GaCd2AgSe4 (#121) by PBEsol -> lowest optical phonon frequency at Γ (imaginary shown as negative) 32.80 cm^-1
Cd3MgS2Te2 (#8) by PBEsol -> lowest optical phonon frequency at Γ (imaginary shown as negative) 30.43 cm^-1
Ir2SrSi2 (#139) by PET-OMat-S (machine-learned potential) -> lowest optical phonon frequency at Γ (imaginary shown as negative) 128.0 cm^-1
Ga2Pd7Sc (#139) by PET-OMAD-S (machine-learned potential) -> lowest optical phonon frequency at Γ (imaginary shown as negative) 72.48 cm^-1
InAg3Mg2 (#164) by PET-OMAD-S (machine-learned potential) -> lowest optical phonon frequency at Γ (imaginary shown as negative) 59.94 cm^-1
ZrHfCTe (#164) by PBEsol -> lowest optical phonon frequency at Γ (imaginary shown as negative) 80.27 cm^-1
Hg3SSe2 (#9) by Stillinger-Weber (force field) -> lowest optical phonon frequency at Γ (imaginary shown as negative) 48.09 cm^-1
InAlBP3 (Imm2) by r2SCAN -> lowest optical phonon frequency at Γ (imaginary shown as negative) 87.15 cm^-1